Simulation summary

1. Hf-Nb compound HfNb2 (Fd-3m): r2SCAN ρ 10.22 g/cm^3, average nearest-neighbour interatomic distance 2.914 Å, length of lattice vector a 7.794 Å, Nb-site bond length averaged over the 6 nearest neighbours 2.755 Å
2. TiSi2C2Sn (P3m1): PBEsol ρ 4.669 g/cm^3, average nearest-neighbour interatomic distance 2.026 Å, length of lattice vector a 3.158 Å, c 10.16 Å, Ti-site bond length averaged over the 3 nearest neighbours 2.628 Å
3. barium lead hafnium oxide BaPbHf2O6 (Pmm2): PBEsol ρ 9.323 g/cm^3, length of lattice vector a 4.139 Å, c 4.152 Å
4. lead tin chloride PbSnCl6 (Pmma): rVV10 ρ 3.850 g/cm^3, average nearest-neighbour interatomic distance 2.732 Å, length of lattice vector a 6.861 Å, unit-cell edge length b 10.84 Å, c 6.247 Å, Sn-site bond length averaged over the 6 nearest neighbours 2.667 Å
5. NaGaOSe (Pmm2), external pressure of 2 GPa: PBE+D3(BJ) ρ 4.084 g/cm^3, average nearest-neighbour interatomic distance 2.168 Å, Na-site bond length averaged over the 8 nearest neighbours 2.946 Å
6. Pt2SSe3 (P-1): PBE+D3(BJ) ρ 9.512 g/cm^3, average nearest-neighbour interatomic distance 2.464 Å, length of lattice vector a 6.061 Å, unit-cell edge length b 6.081 Å, c 7.442 Å
7. SnGeS2 (Cc): rev-vdW-DF2 ρ 4.634 g/cm^3, average nearest-neighbour interatomic distance 2.503 Å, length of lattice vector a 7.752 Å, unit-cell edge length b 8.596 Å, c 10.99 Å, lattice angle β of the conventional cell 90.80 deg
8. tungsten molybdenum telluride W3MoTe8 (P-6m2): rVV10 ρ 8.672 g/cm^3, average nearest-neighbour interatomic distance 2.768 Å, length of lattice vector a 3.597 Å, c 28.50 Å, Te-site bond length averaged over the 3 nearest neighbours 2.768 Å
9. PdSnSb2 (R3m): LDA ρ 6.652 g/cm^3, average nearest-neighbour interatomic distance 2.628 Å, length of lattice vector a 4.207 Å, c 22.90 Å, Pd-site bond length averaged over the 4 nearest neighbours 2.569 Å
10. Ga3Al3As5Bi (P3m1): PBE ρ 4.807 g/cm^3, average nearest-neighbour interatomic distance 2.507 Å, length of lattice vector a 4.137 Å, c 20.36 Å, Bi-site bond length averaged over the 4 nearest neighbours 2.687 Å
11. Cd2BiPTe6 (P31m): PBE+D3(BJ) ρ 6.906 g/cm^3, average nearest-neighbour interatomic distance 2.800 Å, length of lattice vector a 7.064 Å, c 6.847 Å, Bi-site bond length averaged over the 5 nearest neighbours 3.098 Å
12. rock-salt AgBr (Fm-3m): r2SCAN ρ 6.448 g/cm^3, average nearest-neighbour interatomic distance 2.892 Å, length of lattice vector a 5.783 Å, Br-site bond length averaged over the 6 nearest neighbours 2.892 Å [experiment: density 6.473 g/cm³ (rock-salt), a = 5.76 Å]